Computed values

crystal; space group; theory; result; measured
Pb₂PoTe; I4₁/amd; r2SCAN+rVV10; "calculated density 8.86 g/cm³; E_compound − E_competing phases 3 meV per atom; cohesive energy 3.20 eV atom⁻¹"; -
LaZrN₂; Fd3̄m; r2SCAN; "calculated density 7.29 g/cm³; E_compound − E_competing phases 26 meV per atom; cohesive energy 6.53 eV atom⁻¹; density of states at the Fermi energy 0.21 per eV per atom"; -
MgCu₃; Pm3̄m; r2SCAN; "calculated density 6.92 g/cm³; E_compound − E_competing phases 69 meV per atom; cohesive energy 3.37 eV atom⁻¹; density of states at the Fermi energy 0.30 per eV per atom"; -
DyHg2; P6/mmm; r2SCAN; "calculated density 13.23 g/cm³; E_compound − E_competing phases 13 meV per atom; density of states at the Fermi energy 0.51 per eV per atom"; -
CaYP₂; R3̄m; r2SCAN; "calculated density 3.31 g/cm³; E_compound − E_competing phases 191 meV per atom; cohesive energy 4.64 eV atom⁻¹; density of states at the Fermi energy 0.74 per eV per atom"; -
BeAl₂SiO₆; I4₁/amd; r2SCAN; "calculated density 3.66 g/cm³; E_compound − E_competing phases 25 meV per atom; cohesive energy 6.41 eV atom⁻¹"; -
Ta₂PdSe₆; C2/m; r2SCAN+rVV10; "calculated density 7.79 g/cm³; E_compound − E_competing phases -14 meV per atom; cohesive energy 4.93 eV atom⁻¹; density of states at the Fermi energy 0.14 per eV per atom"; -
cubic BaFeO3; Pm-3m; r2SCAN+U; "calculated density 6.44 g/cm³; E_compound − E_competing phases 47 meV per atom; density of states at the Fermi energy 0.17 per eV per atom"; BaFeO3 (perovskite type): density = 6.303 g/cm³ (X-ray cell volume)